## ZnLa2P4 [P-4m2]
DFT-r2SCAN results
unscreened Drude plasma energy: 4.69 eV
lowest principal unscreened plasma frequency: 0.57 eV
lowest volume plasmon energy E_p: 15.05 eV
α_s (opaque sample): 51 %
VLT (10 nm film): 50 %
energy width ΔE of the hyperbolic window: 1.28 eV

## CeCaF6 [Fm-3m]
DFT-r2SCAN results
avg. Bader vol. (Ca): 12.0 Å^3
avg. Bader vol. (Ce): 15.9 Å^3
avg. Bader vol. (F): 18.4 Å^3

## ZrRuSb [F-43m]
DFT-r2SCAN results
unscreened Drude plasma energy: 4.06 eV
lowest volume plasmon energy E_p: 1.03 eV
transparency window width above the plasmon energy: 0.00 eV
α_s (opaque sample): 58 %
VLT (10 nm film): 51 %
interband ε_2 averaged over 800–2500 nm: 2.9

## Pd3ScSr2Sb4 [P-4m2]
DFT-r2SCAN results
interband imaginary permittivity ε″ at 3 eV: 11
interband imaginary permittivity ε″ at 5 eV: 7.1

## FeNb2Si2 [Immm]
DFT-r2SCAN results
plasma frequency ω_p: 3.30 eV
Fermi-surface rms average of v_F: 3.54 ×10⁵ m/s
λ × ρ_0: 17.4 ×10⁻¹⁶ Ω m²
lowest plasma frequency ω_p: 2.92 eV
plasma frequency along the direction where it is highest: 3.53 eV
product of resistivity and electron mean free path along the most favourable axis: 15.4 ×10⁻¹⁶ Ω m²

## Rh9MoSc2 [P4/mmm]
DFT-r2SCAN results
avg. Bader vol. (Sc): 9.2 Å^3
avg. Bader vol. (Mo): 12.3 Å^3
avg. Bader vol. (Rh): 16.0 Å^3

## NdGeBO5 [P21/c]
DFT-r2SCAN results
average Bader charge of Nd: 2.32 e
average Bader charge of Ge: 2.51 e
average Bader charge of B: 2.43 e
average Bader charge of O: -1.45 e

## Y2Ni2Ir [C2/c]
DFT-r2SCAN results
avg. Bader vol. (Y): 15.1 Å^3
avg. Bader vol. (Ni): 16.5 Å^3
avg. Bader vol. (Ir): 26.1 Å^3